Simulation summary

r2SCAN molecular dynamics gives the recoil ejection of H from the surface of initially adsorbate-free W(110) slab with H added at an areal density of 10.6 nm⁻² (momentum imparted along the outward normal to the topmost atom, H, held to the surface by 3 H-W bonds, 0.85 nm² surface cell at 0 K) (remark: this method missed its lab check on differences between elements' cohesive energies) a minimum recoil energy for ejection of 3.36 eV and a threshold recoil energy normalized to the frozen-atom removal energy of 1.04.

HSE06 on r2SCAN geometries gives an O atom (bonded to 1 In and 2 Ga; 3.75 Å from the defect) at an O vacancy holding one H (charge -1; as H on metal; the missing O was bonded to 1 In, 1 Ga and 1 Zn; nearest metals Ga at 1.5 Å, In at 1.8 Å, Zn at 2.3 Å, In at 3.4 Å and Ga at 3.6 Å) in amorphous In-Ga-Zn oxide (In:Ga:Zn = 1:4:1) (remark: such values missed their lab check; a learned potential made the glass; metals trap two of the electrons, and in HSE06 such forms are almost never as stable as charge +1) an oxygen-17 quadrupolar coupling C_Q of 6.13 MHz.

HSE06-D3(BJ)//r2SCAN+rVV10 predicts that the ligand transfer F* + TiCl4 → Cl* + TiFCl3, which hands Cl to a top Ga atom (originally bonded to 3 N and 3 F) on GaN(0001) with F:Ga(top) = 3:4 (1.40 nm² surface cell) (remark: not checked against measurements; other bonds change too; the polar slab has an unscreened field) has an adsorption energy before reaction (negative if bound) of -2.68 eV, a reaction energy at infinite separation of both reactants and products of -0.64 eV, an E(adsorbed products) − E(separated reactants) of -2.21 eV and a product desorption energy of 1.57 eV.

DFT-HSE06 predicts that S_O in ordered Hf₀.₅Zr₀.₅O₂ in Pc, monoclinic (polar orthorhombic phase, Hf and Zr in alternate (001) planes, charge +1, spin 1/2, on the O site with 2 Hf and 1 Zr at a mean 2.11 Å, about C1 symmetry, nucleus: O with 2 Zr at 2.05 to 2.14 Å and 1 Hf at 2.14 Å, 3.02 Å from the atom with the most spin) (remark: this charge is never the stable one) has an isotropic ¹⁷O HFCC of -6.32 MHz, a ¹⁷O dipolar hyperfine coupling T (A∥ = a_iso + 2T) of -3.02 MHz, a CQ(¹⁷O) of 2.16 MHz, an EFG asymmetry parameter η of 0.52, a Voronoi spin population of the atom of 0.017 electrons and a l = 0 projected spin population in the atom's PAW sphere of 0.001 electrons.